Computed values

With r2SCAN, we obtain for an In atom (bonded to 5 O; 3.82 Å from the defect) at an O vacancy holding one H (charge +1; as H on metal; the missing O was bonded to 1 In and 2 Zn; nearest metals Zn at 2.0 Å, In at 2.1 Å, Zn at 2.3 Å, Ga at 2.8 Å and Ga at 3.0 Å) in InGaZnO4 (amorphous) (remark: not checked against measurements; a learned potential made the glass; without the cell's charged background, about 0.2 eV higher per unit of positive charge; with the core hole its sign may differ) an In 1s XPS binding energy shift (initial-state approximation) referenced to the mean of all In sites in the defect-free film of 0.35 eV and an initial-state indium 1s core-electron binding energy minus that of the same atom without the defect of 0.28 eV.